Q: What does N12 give for a tantalum dopant on a copper site in L12 PdCu3 (substituted fraction x = 1/24)?
A: The density of states within about 0.4 eV of the Fermi energy is 0.285 states/eV per atom.